First-principles data

CuHg2TlTe4 (space group Cm); r2SCAN; mean distance from the Tl site to its 4 nearest neighbours 2.916 Å